Simulation summary

## antifluorite Be₂B [Fm3̄m]
DFT (r2SCAN) results
density: 2.01 g/cc
energy relative to competing phases: 106 meV atom⁻¹
cohesive energy per atom: 4.54 eV/atom
total density of states (TDOS) at E_F: 0.24 per eV per atom
observed: density 1.89 g/cm³ (cubic)

## AsTeI [P2₁/m]
r²SCAN+D4 results
mean atomic volume: 33 A^3/atom